Calculated properties

* KSiH3 [P21/m]: r²SCAN ⟨d⟩ from the K site to its 9 NNs 2.852 Å